First-principles data

ordered Ge0.25Si0.75O2 in #10, -1% biaxial strain in the (001) plane
functional: rigid-ion Morse (force field)
average volume per atom: 9 Å3/atom

ordered In0.25Ga0.25Al0.5P in #111
functional: GFN1-xTB (tight binding)
average volume per atom: 23 Å3/atom

Hf6CN5 in #12, -0.8% uniaxial strain along [100]
functional: PET-OMAD-S (machine-learned potential)
average volume per atom: 11 Å3/atom

BiAl2Sb in #115
functional: GGA-PBE
average volume per atom: 32 Å3/atom